Computed values

crystal & system & functional & remark & result \\
\hline
a shorted capacitor of tetragonal (P4mm) PbTiO3 (001) between Pt(001) electrodes & 25 cation planes thick, ending in TiO2, fcc Pt strained to fit the film, abrupt single-domain model & PBEsol on r²SCAN+rVV10 geometries & not checked against measurements; a band edge may be pinned at the Fermi level & out-of-plane electric field in the film (negative if it opposes the polarization) -0.9 MV/cm \\
(3 NH$_{2}$ + 1 NH$_{3}$) per 4 top Al atoms on AlN(0001) & reaction N-H* + Mo(NtBu)2(NMe2)2 → N-Mo(NtBu)(NHtBu)(NMe2)2* (Mo(NtBu)2(NMe2)2 = bis(tert-butylimido)bis(dimethylamido)molybdenum), 1.00 nm² surface unit cell, gas-phase pressure of 10 Pa & transition-state theory on HSE06-D3(BJ)//r²SCAN+rVV10 & r2SCAN+rVV10 missed its lab check on sticking probabilities; a lower path may exist; crowded by its periodic images; the polar slab has an unscreened field; the product can fall back, so it assumes a further step that takes 1 s; the saddle may be that of another motion; with estimated vibrations & log10 of the net rate per site in s⁻¹, ignoring competing reactions (150 °C) -28.7; log10 of the net rate per site in s⁻¹, ignoring competing reactions (250 °C) -26.9; log10 of the net rate per site in s⁻¹, ignoring competing reactions (350 °C) -25.7; log10 of the net rate per site in s⁻¹, ignoring competing reactions (450 °C) -24.7 \\